{"formula": "tetragonal BGa₂Ru₂Y", "sg": "P4/mmm, tetragonal", "xc": "SevenNet-l3i5 (machine-learned potential)", "VRH shear modulus G [GPa]": 48.55, "VRH-averaged elastic modulus E [GPa]": 130.4, "stiffness matrix element C11 [GPa]": 268.2, "stiffness matrix element C12 [GPa]": 95.56, "stiffness matrix element C13 [GPa]": 81.83, "stiffness matrix element C33 [GPa]": 206.4}
{"formula": "triclinic FLaO₃Te", "sg": "P1̄, triclinic", "xc": "r2SCAN+D4", "remark": "doubtful: it includes the strain energy of another functional's geometry", "ΔE_f [eV per atom]": -2.66}